interstitial chlorine in amorphous indium gallium zinc oxide (In:Ga:Zn = 2:3:1), site where the -1 charge state is a chloride anion, Cl coordinated to three In atoms at 2.57, 2.65 and 2.76 Å, EF at the conduction band edge, with respect to 1/2 Cl2 by HSE06 (relaxed in HSE06) (remark: a learned potential made the glass; not checked against measurements; one site in one model) => formation energy of the defect in the -1 charge state -0.88 eV
interstitial hydrogen near the HfSiO4/Si(001) heterointerface, 0.1 Å into the Si from interface 1, the upper (001) face of Si against HfSiO4, bonded to 1 O at charge +1, bonded to 1 Si at charge -1, Fermi level at the VBM of Si, against H2 molecules by r2SCAN meta-GGA (remark: one site in one model; includes a wider rearrangement of the stack; not converged with the cell's size; not checked against measurements) => formation energy, charge state +1 -0.20 eV
CC(O)CC(CF3)O on the θ-CuAl2(101) surface terminated by Al and Cu by rev-vdW-DF2 (remark: this method missed its lab check) => formation energy relative to CH4(g), H2O(g), HF(g) and H2(g) 7.90 eV
extra In atom at an interstitial site near the amorphous HfO2/amorphous In3GaZn2O8 interface, 0.5 Å into the amorphous HfO2 from interface 1, bonded to 5 O at charge +3, bonded to 5 O + 1 Zn at charge +1, Fermi level at the VBM of amorphous In3GaZn2O8, against tetragonal In by r2SCAN meta-GGA (remark: one site in one model; includes a wider rearrangement of the stack; the defect moves or rebonds away from this site; not checked against measurements) => formation energy, charge state +3 -2.49 eV, formation energy, charge state +2 -0.24 eV
CCF3 on O/Ir(111) at an O precoverage of 5.8 atoms/nm², A = 1.03 nm² by RPBE//rev-vdW-DF2 (remark: the same calculation in rev-vdW-DF2 missed its lab check on clean surfaces) => energy of formation from CH4(g), HF(g) and H2(g) 4.44 eV, adsorption energy difference from the bare surface (positive if weaker) 0.55 eV
CH2CH2OH adsorbed on Rh(111) precovered with 1.9 (MeCp) per nm², 1.57 nm² cell by rev-vdW-DF2 (remark: this method missed its lab check on clean surfaces) => energy of formation from CH4(g), H2O(g) and H2(g) 1.54 eV
O_i near the SiO2/Si0.75Ge0.25(110) interface, Si0.75Ge0.25 strained to Si, 9.2 Å into the Si0.75Ge0.25 from interface 2, bonded to 2 Si at charge 0, Fermi level at the VBM of Si0.75Ge0.25, against O2 molecules by HSE06 hybrid DFT (remark: one site in one model; not checked against measurements) => formation energy, charge state 0 -2.67 eV
interstitial O near the interface of amorphous Al2O3 on amorphous In3GaZn2O8, 5.0 Å into the amorphous Al2O3 from interface 2, bonded to 2 Al + 1 O at charge 0, bonded to 3 Al at charge -2, Fermi level at the VBM of amorphous In3GaZn2O8, against O2 molecules by HSE06 hybrid DFT (remark: one site in one model; not checked against measurements) => formation energy, charge state 0 1.06 eV
PF adsorbed on Si-terminated Mo5Si3(110) by rev-vdW-DF2 (remark: this method missed its lab check) => energy of formation from HF(g), PH3(g) and H2(g) -1.40 eV
CHOH adsorbed on Ru(0001) precovered with 1.9 chd per nm², 1.59 nm² cell, chd: 1,3-cyclohexadiene by rev-vdW-DF2 (remark: this method missed its lab check on clean surfaces; an adsorbed state may be short-lived) => energy of formation from CH4(g), H2O(g) and H2(g) 1.25 eV
N on O's site near the interface of Al2O3 on GaN(0001), 1.1 Å into the amorphous Al2O3 from interface 1, the Ga face, (0001), of GaN against Al2O3, at a site bonded to 2 Al + 1 Ga, Fermi level at the VBM of GaN, against N2 molecules and O2 molecules by HSE06 hybrid DFT (remark: one site in one model; includes a wider rearrangement of the stack; its depth differs with its charge; not checked against measurements) => formation energy, charge state +2 4.19 eV, formation energy, charge state +1 5.14 eV
Ru(chd)(CO) adsorbed on Al/Ru-terminated RuAl(110), chd: 1,3-cyclohexadiene by RPBE//rev-vdW-DF2 (remark: the same calculation in rev-vdW-DF2 missed its lab check) => E_f (vs. Ru(s), CH4(g), H2O(g), H2(g)) 8.55 eV